| Compound | Symmetry | System | Method | Remark | Result |
|---|---|---|---|---|---|
| In₂Al₃AsP₄ | R3m | +1.6% (0001) biaxial strain, out-of-plane dimension fixed | HSE06 | - | avg. NN distance rNN 2.444 angstrom; shortest center-to-vertex distance in the In coordination polyhedron 2.529 angstrom; d_max from In to its first coordination shell 2.575 angstrom |
| CrFe₅Pd | R3m | - | SOGGA11 | - | magnetization M 0.9 μB per atom |
| ordered PuAs₀.₇₅P₀.₂₅ | Pm3̄m | +1.5% (001) biaxial strain, out-of-plane dimension fixed | HSE06 | doubtful: the cells may be in different spin or electronic states, so their differences needn't come from the stated change | electronic density of states near the Fermi level (within about 0.2 eV) 0.635 states/eV per atom; spin polarization P close to the Fermi level 94.47 %; highest spin magnetic moment among all atomic sites 4.719 μ_B |
| Sr₄AgAu₂Bi | R3̄m | - | r2SCAN | - | mean atomic volume 31 Å3/atom |
| VSn2Se6 | C2/m | +3% uniaxial strain along [010], other dimensions held | vdW-DF-C09 | - | electronic density of states near the Fermi level (within about 0.2 eV) 0.568 states/eV per atom; spin polarization P close to the Fermi level 76.96 %; highest spin magnetic moment among all atomic sites 1.322 μ_B |
| Nb10Sn7 | P-31m | - | PET-OMat-S (machine-learned potential) | - | mean atomic volume 20 Å3/atom |
| TlRbK2Cl4 | P2/m | - | DD-RSH-CAM | - | strong-absorption edge at α = 10 × 10⁴ cm⁻¹ 7.111 eV; optical reflectivity at a wavelength of 589 nm 5.316 %; refractive index n (λ = 589 nm) 1.599; imaginary part of the refractive index at 589 nm 0.000; refractive index n (λ = 193 nm) 1.887; imaginary part of the refractive index at 193 nm 0.000 |
| B₇NP₆ | I4̄m2 | biaxially strained by -1.5% in the (001) plane | r2SCAN-L | - | me* 0.35 m_0 |